Calculations on the reaction MoCl5 → MoCl4* + Cl* at a full inhibitor layer of benzenethiol (bound by PhSH → C6H5* + S* + ½ H2; 2.0 per nm²), less one molecule per cell, on bare Mo(110) (1.54 nm² cell, gas at 10 Pa) with transition-state theory on r2SCAN+rVV10 (remark: not checked against measurements; from a constrained structure, not a true saddle; with estimated vibrations) yield a k_B T² d ln k/dT for the reaction from the adsorbed state at 400 °C of 0.02 eV, a log₁₀ of the Arrhenius prefactor for the surface reaction starting from the adsorbed state, in s⁻¹, at 400 °C of 13.2, a log10 of the rate constant from the adsorbed state in s⁻¹ at 400 °C of 13.1 and a log10 of the one-way (forward) rate per site in s⁻¹ at 400 °C, with no reverse reaction of 4.1.

Calculations on the reaction O-H* + Ru(acac)2(CO)2 → O-Ru(acac)(CO)2* + Hacac (Ru(acac)2(CO)2 = bis(acetylacetonato)dicarbonylruthenium) on β-Si3N4(0001) surface with OH and NH densities of 6.0 and 6.0 nm⁻², respectively (at a gas pressure of 10 Pa, in a 1.50 nm² simulation cell) with transition-state theory on HSE06-D3(BJ)//r2SCAN+rVV10 (remark: r2SCAN+rVV10 missed its lab check on sticking probabilities; the saddle may be that of another motion; the slab has a lower form) yield a k_B T² d ln k/dT for the reaction from the adsorbed state at 250 °C of 1.04 eV, a log10 of the rate constant from the adsorbed state in s⁻¹ at 250 °C of 3.1, a log10 of the rate constant of the reverse reaction in s⁻¹ at 250 °C of 11.2 and a log10 of the reactive sticking coefficient at 250 °C of -8.4.

With transition-state theory on rev-vdW-DF2//r2SCAN+rVV10, we obtain for the reaction [C4H9S]* + CoCp(CO)2 → C5H5* + [C4H9S]Co(CO)2 (CoCp(CO)2 = dicarbonyl(cyclopentadienyl)cobalt) at a full inhibitor layer of butanethiol (bound by BuSH → C4H9S* + ½ H2; 5.7 per nm²) on clean Ru(0001) surface (at a gas pressure of 10 Pa, in a 1.57 nm² simulation cell) (remark: not checked against measurements; a higher saddle may lie on the way; an inhibitor lifts off the surface, over an unknown barrier; from a constrained structure, not a true saddle; includes a rearrangement of the surface; other bonds change too; the products lie above the transition state; the top may be a constrained point on the way into the layer; with estimated vibrations) a k_B T² d ln k/dT for the reaction from the adsorbed state at 250 °C of 2.28 eV, a log10 of the rate constant from the adsorbed state in s⁻¹ at 250 °C of -10.4 and a log10 of the reactive sticking coefficient at 250 °C of -28.6.

With transition-state theory on optB88-vdW//r2SCAN+rVV10, we obtain for the reaction O-H* + SiMe2(C2H4CF3)(NMe2) → O-SiMe2(C2H4CF3)* + HNMe2 (SiMe2(C2H4CF3)(NMe2) = (dimethylamino)dimethyl(3,3,3-trifluoropropyl)silane) on amorphous Al2O3 film surface with an areal OH density of 7.2/nm² (at a gas pressure of 10 Pa, in a 1.11 nm² simulation cell) (remark: r2SCAN+rVV10 missed its lab check on sticking probabilities; a higher saddle may lie on the way; one patch of a glass that a learned potential made; the saddle covers only part of the step; the slab has a lower form) a k_B T² d ln k/dT for the reaction from the adsorbed state at 250 °C of 0.80 eV, a log10 of the rate constant from the adsorbed state in s⁻¹ at 250 °C of 3.7, a log10 of the rate constant of the reverse reaction in s⁻¹ at 250 °C of 12.7 and a log10 of the reactive sticking coefficient at 250 °C of -3.6.

Calculations on the reaction [C2H3O2]* + Ru(PhEt)(Et-chd) → [C2H3O2]Ru(PhEt)* + Et-chd (Ru(PhEt)(Et-chd) = (1-ethyl-1,4-cyclohexadiene)(ethylbenzene)ruthenium) at a full inhibitor layer of acetic acid (bound by AcOH + OH* → C2H3O2* + H2O; 3.4 per nm²) on amorphous SiO2 film surface with an areal OH density of 4.1/nm² (at a gas pressure of 10 Pa, in a 1.45 nm² simulation cell) with transition-state theory on rev-vdW-DF2//r2SCAN+rVV10 (remark: not checked against measurements; from a constrained structure, not a true saddle; one patch of a glass that a learned potential made; the products lie above the transition state; the slab has a lower form; with estimated vibrations) yield a k_B T² d ln k/dT for the reaction from the adsorbed state at 250 °C of 2.36 eV, a log10 of the rate constant from the adsorbed state in s⁻¹ at 250 °C of -9.8 and a log10 of the reactive sticking coefficient at 250 °C of -23.2.

With transition-state theory on r2SCAN+rVV10, we obtain for the reaction O-H* + Hf(MeCp)2Me(OMe) → O-Hf(MeCp)2(OMe)* + CH4 (Hf(MeCp)2Me(OMe) = methoxo(methyl)bis(methylcyclopentadienyl)hafnium) at a full inhibitor layer of butylphosphonic acid (bound by BuPO3H2 + OH* → PC4H10O3* + H2O; 3.3 per nm²), less one molecule per cell, on amorphous HfO2 film surface with an areal OH density of 6.7/nm² (at a gas pressure of 10 Pa, in a 1.19 nm² simulation cell) (remark: not checked against measurements; an unconfirmed saddle; one patch of a glass that a learned potential made; with estimated vibrations) a k_B T² d ln k/dT for the reaction from the adsorbed state at 250 °C of 0.89 eV, a log₁₀ of the Arrhenius prefactor for the surface reaction starting from the adsorbed state, in s⁻¹, at 250 °C of 11.4, a log10 of the rate constant from the adsorbed state in s⁻¹ at 250 °C of 2.9 and a log10 of the reactive sticking coefficient at 250 °C of -4.8.

With transition-state theory on ωB97M-V//r2SCAN+rVV10, we obtain for the reaction [C4H9S]* + MoO2Cl2 → Cl* + [C4H9S]MoO2Cl at a full inhibitor layer of butanethiol (bound by BuSH + OH* → C4H9S* + H2O; 4.1 per nm²), less one molecule per cell, on amorphous WO3 slab with a surface OH density of 4.1 per nm², modeling the native oxide on tungsten (at a gas pressure of 10 Pa, in a 1.46 nm² simulation cell) (remark: not checked against measurements; from a constrained structure, not a true saddle; one patch of a glass that a learned potential made; with estimated vibrations) a k_B T² d ln k/dT for the reaction from the adsorbed state at 400 °C of 0.94 eV, a log10 of the rate constant from the adsorbed state in s⁻¹ at 400 °C of 6.2 and a log10 of the reactive sticking coefficient at 400 °C of -5.5.

With transition-state theory on HSE06-D3(BJ)//r2SCAN+rVV10, we obtain for the reaction O-H* + Ru(tmm)(CO)3 → O-Ru(CO)3(tmm·H)* (Ru(tmm)(CO)3 = tricarbonyl(trimethylenemethane)ruthenium) at a full inhibitor layer of (dimethylamino)trimethylsilane (bound by SiMe3(NMe2) + H* → SiC3H9* + C2H7N; 3.4 per nm²), less one molecule per cell, on amorphous TiO2 film surface with an areal OH density of 4.1/nm² (at a gas pressure of 10 Pa, in a 1.46 nm² simulation cell) (remark: not checked against measurements; one patch of a glass that a learned potential made; with estimated vibrations) a k_B T² d ln k/dT for the reaction from the adsorbed state at 250 °C of 0.74 eV, a log10 of the rate constant from the adsorbed state in s⁻¹ at 250 °C of 4.2, a log10 of the rate constant of the reverse reaction in s⁻¹ at 250 °C of 3.4 and a log10 of the one-way (forward) rate per site in s⁻¹ at 250 °C, with no reverse reaction of -3.8.

With transition-state theory on optB88-vdW//r2SCAN+rVV10, we obtain for the reaction [C4H10O3P]H* + Hf(NEtMe)4 → [C4H10O3P]Hf(NEtMe)3* + HNEtMe (Hf(NEtMe)4 = tetrakis(ethylmethylamido)hafnium) at a full inhibitor layer of butylphosphonic acid (bound by BuPO3H2 → PC4H10O3* + ½ H2; 5.4 per nm²) on clean W(110) surface (at a gas pressure of 10 Pa, in a 1.48 nm² simulation cell) (remark: not checked against measurements; from a constrained structure, not a true saddle; with estimated vibrations) a k_B T² d ln k/dT for the reaction from the adsorbed state at 250 °C of 5.90 eV, a log10 of the rate constant from the adsorbed state in s⁻¹ at 250 °C of -47.4 and a log10 of the reactive sticking coefficient at 250 °C of -59.4.

Calculations on the reaction [C4H9S]* + MoCp2H2 → H* + [C4H9S]MoH(C5H5)2 (MoCp2H2 = bis(cyclopentadienyl)dihydridomolybdenum) at a full inhibitor layer of butanethiol (bound by BuSH → C4H9S* + ½ H2; 5.6 per nm²), less one molecule per cell, on pristine (100) surface of TiN (at a gas pressure of 10 Pa, in a 1.78 nm² simulation cell) with transition-state theory on optB88-vdW//r2SCAN+rVV10 (remark: not checked against measurements; a higher saddle may lie on the way; from a constrained structure, not a true saddle; the reference layer relaxed to a lower form; with estimated vibrations) yield a k_B T² d ln k/dT for the reaction from the adsorbed state at 250 °C of 2.73 eV, a log10 of the rate constant from the adsorbed state in s⁻¹ at 250 °C of -14.0 and a log10 of the reactive sticking coefficient at 250 °C of -25.7.

Calculations on the reaction O-H* + HfCl4 → O-HfCl3* + HCl at a full inhibitor layer of bis(dimethylamino)dimethylsilane (bound by SiMe2(NMe2)2 + H* → SiC4H12N* + C2H7N; 2.3 per nm²), less one molecule per cell, on hydroxylated m-ZrO2(-111), bridging OH coverage 4.5 nm⁻² (at a gas pressure of 10 Pa, in a 1.33 nm² simulation cell) with transition-state theory on ωB97M-V//r2SCAN+rVV10 (remark: not checked against measurements; with estimated vibrations) yield a k_B T² d ln k/dT for the reaction from the adsorbed state at 250 °C of 1.28 eV, a log10 of the rate constant from the adsorbed state in s⁻¹ at 250 °C of 0.7, a log10 of the rate constant of the reverse reaction in s⁻¹ at 250 °C of 7.8, an Arrhenius desorption energy E_des of the gaseous product, T = 250 °C of 0.26 eV, a log10 of the rate coefficient for desorption of the gaseous product in s⁻¹ at 250 °C of 12.7 and a log10 of the reactive sticking coefficient at 250 °C of 0.0.

Calculations on the reaction HfCp(NMe2)3 → C11H22HfN3* + H* (by C-H scission; HfCp(NMe2)3 = (cyclopentadienyl)tris(dimethylamido)hafnium) at a full inhibitor layer of aniline (bound by aniline → C6H6N* + ½ H2; 5.4 per nm²), less one molecule per cell, on bare Cu(111) (1.48 nm² cell, gas at 10 Pa) with transition-state theory on rev-vdW-DF2//r2SCAN+rVV10 (remark: not checked against measurements; an unconfirmed saddle; with estimated vibrations) yield a k_B T² d ln k/dT for the reaction from the adsorbed state at 250 °C of 2.35 eV, a log10 of the rate constant from the adsorbed state in s⁻¹ at 250 °C of -9.9 and a log10 of the reactive sticking coefficient at 250 °C of -24.8.

Calculations on the reaction N-H* + HfCl4 → N-HfCl3* + HCl on AlN(0001), with NH2 on three in four of the top Al atoms and NH3 on the rest (1.00 nm² cell, gas at 10 Pa) with transition-state theory on HSE06-D3(BJ)//r2SCAN+rVV10 (remark: r2SCAN+rVV10 missed its lab check on sticking probabilities; the polar slab has an unscreened field) yield a k_B T² d ln k/dT for the reaction from the adsorbed state at 250 °C of 0.90 eV, a log10 of the rate constant from the adsorbed state in s⁻¹ at 250 °C of 4.7, a log10 of the rate constant of the reverse reaction in s⁻¹ at 250 °C of 5.8 and a log10 of the reactive sticking coefficient at 250 °C of 0.0.

Calculations on the reaction O-H* + Hf(NMe2)4 → O-Hf(NMe2)3* + HNMe2 (Hf(NMe2)4 = tetrakis(dimethylamido)hafnium) at a full inhibitor layer of (dimethylamino)trimethylsilane (bound by SiMe3(NMe2) + H* → SiC3H9* + C2H7N; 2.7 per nm²) on amorphous MoO3 with 4.1 OH per nm² (a model of molybdenum's native oxide) (1.46 nm² cell, gas at 10 Pa) with transition-state theory on r2SCAN+rVV10 (remark: not checked against measurements; a surface atom is drawn up, over an unknown barrier; from a constrained structure, not a true saddle; may be too low, as electrons probably enter the slab's coarsely sampled conduction band; one patch of a glass that a learned potential made; the top may be a constrained point on the way into the layer; with estimated vibrations) yield a k_B T² d ln k/dT for the reaction from the adsorbed state at 250 °C of 0.75 eV, a log₁₀ of the Arrhenius prefactor for the surface reaction starting from the adsorbed state, in s⁻¹, at 250 °C of 11.8, a log10 of the rate constant from the adsorbed state in s⁻¹ at 250 °C of 4.5, a log10 of the rate constant of the reverse reaction in s⁻¹ at 250 °C of -1.2 and a log10 of the reactive sticking coefficient at 250 °C of -7.9.

Calculations on the reaction Ru(dmbd)(CO)3 → Ru(dmbd)(CO)2* + CO* (Ru(dmbd)(CO)3 = tricarbonyl(2,3-dimethylbutadiene)ruthenium) on bare Pt(111) (1.07 nm² cell, gas at 10 Pa) with transition-state theory on optB88-vdW//r2SCAN+rVV10 (remark: r2SCAN+rVV10 missed its lab check on sticking probabilities; its electronic state is in doubt; the adsorbed molecule has a nearly broken bond) yield a k_B T² d ln k/dT for the reaction from the adsorbed state at 250 °C of 0.17 eV and a log10 of the rate constant from the adsorbed state in s⁻¹ at 250 °C of 11.3.